With r2SCAN+rVV10, we obtain for a near-interface As dangling bond backed by Al, Ga and In (one each) in an Al$_2$O$_3$ on As-terminated In$_{0.5}$Ga$_{0.5}$As(001) stack (1.1 Å into the In0.5Ga0.5As from interface 1, the upper As-terminated (001) face of In0.5Ga0.5As against Al2O3, total charge 0, reaction: As-H + H2O → As-OH + H2) (remark: one path at one site in one model; an end point may not be fully relaxed; may include a change elsewhere in the stack; not checked against measurements) a reactant-state energy measured from the neutral passivated site and a gas-phase H2O molecule at infinite separation of -0.17 eV.
With HSE06 hybrid DFT, we obtain for a Si dangling bond (backed by two Si and one Ge, a centre of the Pb family) near the interface of SiO2/Si0.75Ge0.25(001) strained to Si (0.9 Å into the Si0.75Ge0.25 from interface 1, total charge 0, reaction: Si-F + H2O → Si-OH + HF) (remark: one path at one site in one model; the reactants have a lower arrangement; not checked against measurements) a reactant-state energy measured from the neutral passivated site and a gas-phase H2O molecule at infinite separation of 0.23 eV.
Calculations on a Si dangling bond (backed by three C) near the interface of SiO2 on 4H-SiC(11-20) (0.8 Å into the 4H-SiC from interface 1, total charge 0, reaction: Si-H + H2O → Si-OH + H2) with r2SCAN meta-GGA (remark: one path at one site in one model; the reactants have a lower arrangement; not checked against measurements) yield a reactant-state energy measured from the neutral passivated site and a gas-phase H2O molecule at infinite separation of -0.23 eV.